We ran LDA on a 2D sheet of NbW<sub>2</sub>S<sub>6</sub> (uniaxially strained by -2.4% along a shortest lattice vector) and found that its unit-cell parameter a is 3.110 Å, its unit-cell parameter b is 16.66 Å, its avg. NN distance r<sub>NN</sub> is 2.384 Å, its thickness between the outermost atoms is 3.135 Å, its distance from niobium to the closest atom in its first coordination shell is 2.407 Å and its longest Nb–X distance (X = first-shell neighbor) is 2.452 Å.

When BiVSe<sub>4</sub> [P-6m2, no. 187] (+1.5% (0001) biaxial strain) is calculated with PBE+D3(BJ), the unit-cell parameter a is 3.553 Å, the c is 12.81 Å, the ρ is 6.826 g/cc, the avg. NN distance r<sub>NN</sub> is 2.720 Å, the distance from selenium to the closest atom in its first coordination shell is 2.555 Å and the longest Se–X distance (X = first-shell neighbor) is 2.885 Å.

When a 2D sheet of TaMoS<sub>4</sub> (uniaxially strained in-plane by +0.5%, normal to a shortest lattice vector) is calculated with PBEsol, the unit-cell parameter a is 3.228 Å, the unit-cell parameter b is 5.635 Å, the avg. NN distance r<sub>NN</sub> is 2.415 Å, the thickness between the outermost atoms is 3.110 Å, the distance from sulfur to the closest atom in its first coordination shell is 2.409 Å and the longest S–X distance (X = first-shell neighbor) is 2.454 Å.

When BiAlO<sub>3</sub> [I4/mcm, no. 140] is calculated with r2SCAN, the unit-cell parameter a is 5.301 Å, the c is 7.616 Å, the ρ is 8.811 g/cc and the avg. NN distance r<sub>NN</sub> is 2.013 Å. Experiment gives BiAlO3 (perovskite, R3c) a density of 8.201 g/cm³ (from unit-cell volume).

When Pd<sub>3</sub>CoSe<sub>2</sub>Te<sub>2</sub> [P3m1, no. 156] (-1.2% (0001) biaxial strain) is calculated with PBE, the unit-cell parameter a is 3.929 Å, the c is 11.51 Å, the ρ is 8.541 g/cc, the avg. NN distance r<sub>NN</sub> is 2.643 Å, the distance from selenium to the closest atom in its first coordination shell is 2.522 Å and the longest Se–X distance (X = first-shell neighbor) is 2.786 Å.

We ran rev-vdW-DF2 on MgGeTe<sub>3</sub> [Pm, no. 6] (+2.4% (001) biaxial strain) and found that its unit-cell parameter a is 10.24 Å, its unit-cell parameter b is 4.431 Å, its c is 13.61 Å, its ρ is 5.161 g/cc, its avg. NN distance r<sub>NN</sub> is 2.829 Å and its distance from tellurium to the closest atom in its first coordination shell is 2.786 Å.

We ran PBEsol on CsCl-type TiRu (under 2 GPa pressure) and found that its unit-cell parameter a is 3.035 Å, its ρ is 8.843 g/cc, its avg. NN distance r<sub>NN</sub> is 2.629 Å, its distance from ruthenium to the closest atom in its first coordination shell is 2.629 Å, its longest Ru–X distance (X = first-shell neighbor) is 2.629 Å and its ΔV/V<sub>0</sub> is -0.843 %. When TiRu (CsCl type, Pm-3m) at ambient pressure is measured, a = 3.06 Å.

When K2ZnMnF7 [Imma] is calculated with PBE+U, the unit-cell parameter a is 7.719 Å, the unit-cell parameter b is 10.82 Å and the c is 8.025 Å.

When ordered In<sub>0.5</sub>Ga<sub>0.25</sub>Al<sub>0.25</sub>As [P3m1, no. 156] is calculated with PBEsol, the unit-cell parameter a is 4.142 Å, the c is 13.69 Å, the ρ is 5.109 g/cc and the avg. NN distance r<sub>NN</sub> is 2.517 Å.

When CoPd [P-6m2, no. 187] (uniaxial strain ε = -2.4% along [11-20]) is calculated with PBEsol, the unit-cell parameter a is 2.655 Å, the c is 4.209 Å, the ρ is 10.87 g/cc, the avg. NN distance r<sub>NN</sub> is 2.589 Å, the distance from palladium to the closest atom in its first coordination shell is 2.589 Å and the longest Pd–X distance (X = first-shell neighbor) is 2.655 Å.

When Ba<sub>2</sub>CaHf<sub>3</sub>O<sub>9</sub> [P4/mmm, no. 123] is calculated with PBE, the unit-cell parameter a is 4.168 Å, the c is 12.50 Å, the ρ is 7.602 g/cc and the avg. NN distance r<sub>NN</sub> is 2.243 Å.

When Fe<sub>3</sub>Rh<sub>3</sub>AsP<sub>2</sub> [Pm, no. 6] (uniaxial strain ε = +2.25% along [010]) is calculated with PBE, the unit-cell parameter a is 6.036 Å, the unit-cell parameter b is 3.625 Å, the c is 6.050 Å, the ρ is 8.640 g/cc, the avg. NN distance r<sub>NN</sub> is 2.321 Å and the distance from arsenic to the closest atom in its first coordination shell is 2.289 Å.

When O [P3221] is calculated with r2SCAN+D3(BJ) (remark: doubtful), the unit-cell parameter a is 6.268 Å.

We ran r2SCAN on GaSc<sub>5</sub>N<sub>6</sub> [Amm2, no. 38] (-1% (001) biaxial strain) and found that its unit-cell parameter a is 4.452 Å, its unit-cell parameter b is 3.606 Å, its c is 19.38 Å, its ρ is 4.041 g/cc, its avg. NN distance r<sub>NN</sub> is 2.094 Å and its distance from scandium to the closest atom in its first coordination shell is 2.067 Å.

When Zr<sub>5</sub>C<sub>3</sub>Si<sub>2</sub> [R-3m, no. 166] (under 12 GPa pressure) is calculated with LDA, the unit-cell parameter a is 3.213 Å, the c is 47.27 Å, the ρ is 6.463 g/cc, the avg. NN distance r<sub>NN</sub> is 2.337 Å, the distance from carbon to the closest atom in its first coordination shell is 2.213 Å and the longest C–X distance (X = first-shell neighbor) is 2.302 Å.

We ran PBEsol on Sc<sub>6</sub>GaC<sub>2</sub>Bi [P4/mmm, no. 123] (uniaxial strain ε = +2% along [001]) and found that its unit-cell parameter a is 4.463 Å, its c is 9.105 Å, its ρ is 5.242 g/cc, its avg. NN distance r<sub>NN</sub> is 2.422 Å, its distance from scandium to the closest atom in its first coordination shell is 2.235 Å and its longest Sc–X distance (X = first-shell neighbor) is 2.280 Å.

When MoSiC<sub>2</sub> [P6<sub>3</sub>mc, no. 186] (uniaxial strain ε = +1% along [0001]) is calculated with PBEsol, the unit-cell parameter a is 3.081 Å, the c is 11.24 Å, the ρ is 5.324 g/cc, the avg. NN distance r<sub>NN</sub> is 1.932 Å, the distance from carbon to the closest atom in its first coordination shell is 1.873 Å and the longest C–X distance (X = first-shell neighbor) is 2.105 Å.

When Ti3Nb3Al2C4 [P3m1] (+1% uniaxial strain along [11-20]) is calculated with PBEsol, the unit-cell parameter a is 3.079 Å, the c is 18.59 Å, the ρ is 5.674 g/cc, the avg. NN distance r<sub>NN</sub> is 2.249 Å, the distance from carbon to the closest atom in its first coordination shell is 2.065 Å and the longest C–X distance (X = first-shell neighbor) is 2.205 Å.

We ran PBEsol on BiSbTe3 [C2] and found that its unit-cell parameter a is 11.12 Å, its unit-cell parameter b is 7.897 Å, its c is 7.671 Å, its ρ is 7.381 g/cc, its avg. NN distance r<sub>NN</sub> is 2.928 Å and its interaxial angle β in the conventional cell is 107.6 degrees.

When CuPt-ordered In<sub>0.5</sub>Ga<sub>0.5</sub>P (under 3 GPa pressure) is calculated with PBEsol, the unit-cell parameter a is 3.946 Å, the c is 19.45 Å, the ρ is 4.680 g/cc, the avg. NN distance r<sub>NN</sub> is 2.373 Å, the distance from phosphorus to the closest atom in its first coordination shell is 2.320 Å and the longest P–X distance (X = first-shell neighbor) is 2.509 Å.

We ran PBE on GeZr<sub>2</sub>O<sub>6</sub> [C2, no. 5] and found that its unit-cell parameter a is 9.920 Å, its unit-cell parameter b is 6.065 Å, its c is 6.415 Å, its ρ is 3.023 g/cc, its avg. NN distance r<sub>NN</sub> is 1.852 Å and its interaxial angle β in the conventional cell is 92.38 degrees.

We ran PBE on Ga3PAs2 [Imm2] and found that its unit-cell parameter a is 4.006 Å, its unit-cell parameter b is 12.02 Å, its c is 5.663 Å, its ρ is 4.751 g/cc and its avg. NN distance r<sub>NN</sub> is 2.421 Å.

We ran rVV10 on Ge2C3 [R3m] (-1% biaxial strain in the (0001) plane) and found that its unit-cell parameter a is 2.894 Å, its c is 47.48 Å, its ρ is 5.245 g/cc, its avg. NN distance r<sub>NN</sub> is 1.801 Å, its distance from germanium to the closest atom in its first coordination shell is 1.869 Å and its longest Ge–X distance (X = first-shell neighbor) is 2.553 Å.

We ran PBE on Mn<sub>3</sub>Co<sub>3</sub>Ga<sub>2</sub> [R-3m, no. 166] (-1.2% (0001) biaxial strain) (remark: doubtful) and found that its unit-cell parameter a is 4.031 Å, its c is 20.47 Å, its ρ is 8.320 g/cc, its avg. NN distance r<sub>NN</sub> is 2.459 Å, its distance from cobalt to the closest atom in its first coordination shell is 2.442 Å and its longest Co–X distance (X = first-shell neighbor) is 2.542 Å.

When Zn<sub>2</sub>AgBiO<sub>4</sub> [Pmc2<sub>1</sub>, no. 26] (+4.5% (001) biaxial strain) is calculated with PBEsol, the unit-cell parameter a is 3.198 Å, the unit-cell parameter b is 11.96 Å, the c is 5.997 Å, the ρ is 7.408 g/cc, the avg. NN distance r<sub>NN</sub> is 2.074 Å and the distance from oxygen to the closest atom in its first coordination shell is 2.041 Å.

When Ga<sub>8</sub>N<sub>5</sub>P<sub>3</sub> [P3m1, no. 156] is calculated with rev-vdW-DF2, the unit-cell parameter a is 3.235 Å, the ρ is 4.425 g/cc and the avg. NN distance r<sub>NN</sub> is 2.070 Å.

When TiSnS2Se2 [Cm] (-3.6% uniaxial strain along [100]) is calculated with PBE, the unit-cell parameter a is 12.26 Å, the unit-cell parameter b is 7.777 Å, the c is 7.129 Å, the ρ is 4.502 g/cc, the avg. NN distance r<sub>NN</sub> is 2.483 Å and the distance from sulfur to the closest atom in its first coordination shell is 2.330 Å.

When VNbO<sub>4</sub> [Cmmm, no. 65] (+0.5% (100) biaxial strain) is calculated with PBE, the unit-cell parameter a is 6.613 Å, the unit-cell parameter b is 6.765 Å, the c is 3.016 Å, the ρ is 5.115 g/cc, the avg. NN distance r<sub>NN</sub> is 2.003 Å and the distance from niobium to the closest atom in its first coordination shell is 2.004 Å.

We ran PBE+D3(BJ) on ordered GaTe<sub>0.25</sub>Se<sub>0.5</sub>S<sub>0.25</sub> [P3m1, no. 156] (P3m1 configuration, 25% heteroatomic pairs) and found that its unit-cell parameter a is 3.816 Å, its c is 15.98 Å, its ρ is 4.917 g/cc and its avg. NN distance r<sub>NN</sub> is 2.474 Å.

When Ba<sub>2</sub>FeNbO<sub>6</sub> (BFN) [P4/mmm, no. 123] (P4/mmm configuration, 67% heteroatomic pairs) is calculated with PBEsol, the unit-cell parameter a is 4.037 Å, the c is 8.006 Å, the ρ is 6.610 g/cc and the avg. NN distance r<sub>NN</sub> is 2.156 Å.

We ran PBE on a sheet of MgH2O2 and found that its unit-cell parameter a is 3.173 Å and its thickness between the outermost atoms is 4.005 Å.

We ran PBE on RuNiAl<sub>3</sub> [I4mm, no. 107] (under 7.5 GPa pressure) and found that its unit-cell parameter a is 3.046 Å, its c is 13.83 Å, its ρ is 6.231 g/cc, its avg. NN distance r<sub>NN</sub> is 2.503 Å, its distance from nickel to the closest atom in its first coordination shell is 2.463 Å and its longest Ni–X distance (X = first-shell neighbor) is 3.046 Å.